Computed values

crystal; system; method; remark; one-third of the trace of the ¹H hyperfine tensor [MHz]; principal value of A(¹H) with the smallest magnitude [MHz]; ¹H hyperfine coupling tensor principal component (intermediate in magnitude) [MHz]; largest-magnitude principal value of the ¹H hyperfine tensor [MHz]
non-crystalline In–Ga–Zn oxide with [In]:[Ga]:[Zn] = 5:1:6; "H atom (neighbours Zn at 1.62 Å (which has 3 O), Zn at 1.81 Å (4 O), Zn at 1.90 Å (4 O); nearest O at 2.30 and 2.56 Å) at an O vacancy with one H 4.0 Å away (charge 0; as H on metal; the missing O was bonded to 4 Zn; the metals nearest to the vacant site are Zn at 1.7 Å, Zn at 1.9 Å, Zn at 2.0 Å, In at 2.5 Å and Zn at 3.2 Å)"; LAK on r2SCAN geometries; "not checked against measurements; a learned potential made the glass; it may ionize in a larger cell; this form is never the stable one in HSE06"; 21.1; 20.0; 20.8; 22.6
non-crystalline In–Ga–Zn oxide with [In]:[Ga]:[Zn] = 3:1:1; "H atom (neighbours Zn at 1.74 Å (which has 3 O), In at 1.93 Å (5 O); nearest O at 2.46 and 2.49 Å) at an O vacancy holding one H (charge 0; as H on metal; the missing O was bonded to 2 In and 1 Zn; nearest metals In at 1.9 Å, Zn at 2.0 Å, In at 2.5 Å, Ga at 3.3 Å and In at 3.5 Å)"; r2SCAN; "not checked against measurements; a learned potential made the glass; it may ionize in a larger cell; this form is never the stable one in HSE06"; 81.2; 78.2; 78.6; 86.6